Calculated properties

Compound & Symmetry & System & Theory & Isotropic ¹³C hyperfine coupling constant [MHz] & ¹³C anisotropic hyperfine parameter b (A∥ = a + 2b) [MHz] & Voronoi atomic spin population ρ [electrons] \\
\hline
α-quartz SiO2 & P3_221 & C–F defect pair (C_Si–F_O), charge 0, spin 1/2, about C1 symmetry, nucleus: C with 3 O at 1.34 to 1.37 Å, part of the defect and with the most spin & PBEsol on HSE06 geometries & 412 & 64.3 & 0.626 \\